{"formula": "barium-doped HfO2, monoclinic P21/c polymorph, 6.25% cation-site substitution, 3.12% of O sites vacant as compensation", "case": "clamped to the polar phase's (001) plane at 0% biaxial strain, in its own lowest orientation, one quasi-random Hf30Ba2O62 cell", "xc": "r2SCAN+rVV10", "mean Born effective charge of Ba [e]": 2.86, "mean Born effective charge of Hf [e]": 5.09, "mean Born effective charge of O [e]": -2.56}